Computed values

Ga-Zn-O in the amorphous phase (Ga:Zn at. ratio 5:1), O atom (bonded to 2 Ga and 1 Zn; to 2 Ga and 2 Zn without the defect; 2.52 Å from the defect) at interstitial H (charge +1; as a hydroxyl; nearest metals Ga at 2.5 Å, Ga at 2.5 Å, Zn at 2.5 Å, Zn at 2.5 Å and Ga at 2.6 Å) by HSE06 on r²SCAN geometries (remark: such values missed their lab check; a learned potential made the glass; includes a lasting rearrangement of the glass) => ¹⁷O quadrupolar coupling constant C_Q 5.46 MHz
pre-reaction complex of the gas-phase protolysis RhCl(CO)2 + N2H4 → Rh(NH2NH)(CO)2 + HCl, spin-zero state by ωB97X-D3(BJ) => entropy difference ΔS vs. free reactants (298 K, 1 bar) -166.7 J/(mol K), sum of Hirshfeld charges on the atoms of the first reactant -0.21 e
the reaction BHOC(CH3)(CHC(CH3)(O))* → acac* + BH* on Mo(321), acac: acetylacetonate by RPBE//rev-vdW-DF2 => reaction barrier measured from the adsorbed reactant 0.42 eV
bilayer-stepped 4H-SiC(0001), otherwise H-saturated, reaction SiCl4(g) → SiCl3* + Cl* (dissociative adsorption; SiCl3 goes to the C atom and Cl to the Si atom) at an atom of a step's edge and the lower terrace's nearest (bare C and bare Si), 2.62 nm² surface cell by HSE06-D3(BJ)//r²SCAN+rVV10 (remark: not checked against measurements) => E_ads of the unreacted molecule (negative = bound) -0.53 eV, energy of the product relative to the separated reactants -2.82 eV
a Ga dangling bond (backed by two As and one O) near the interface of Al2O3 on Ga-terminated GaAs(001), 0.5 Å into the GaAs from interface 2, the lower cation-terminated (001) face of GaAs against Al2O3, total charge 0, reaction: among the atoms of Ga• + HCl, a step that breaks Ga-As, O-Al, O-Al and O-H and forms Ga-H, Al-O and O-Al by HISS (remark: one path at one site in one model; an end point may not be fully relaxed; may include a change elsewhere in the stack; the path dips below its end; not checked against measurements) => FS energy referenced to the separated reactants, neutral dangling bond and gas-phase HCl -0.16 eV
gas-phase pre-insertion complex of CuCl and SiH2 leading to Cu(SiH2Cl), spin-zero state by ωB97X-D3(BJ) => length of the Cu–Cl bond that is cleaved in the reaction 2.10 angstrom, Mayer bond index of the Cu-Cl bond that the reaction cleaves 0.98, Cu-Si bond distance (bond that forms during the reaction) 2.17 angstrom, Mayer bond index of the Cu-Si bond that the reaction creates 1.07, Si-Cl bond distance (bond that forms during the reaction) 4.27 angstrom, Mayer bond index of the Si-Cl bond that the reaction creates 0.07
the gas-phase dissociative ionization e⁻ + Si(nBu)F3 → Si(nBu)F2 + F⁺ + 2 e⁻ by r²SCAN-D4//ωB97X-D3(BJ) (remark: not checked against measurements) => thermochemical onset at 0 K 24.42 eV
a shorted capacitor of tetragonal (P4mm) BaTiO3 (001) between VO2-ended SrVO3(001) electrodes, 17 cation planes thick, ending in BaO, cubic perovskite SrVO3 strained to fit the film, abrupt single-domain model by PBEsol with a finer k-mesh on r²SCAN+rVV10 geometries (remark: the same calculation in r2SCAN+rVV10 missed its lab check; carriers spilled into the film in r2SCAN+rVV10, so barriers and fields reflect a pinned band edge, not the interface; includes any change in the interface's bonding) => change in electron Schottky barrier height on polarization reversal (P away from minus toward the electrode) 0.48 eV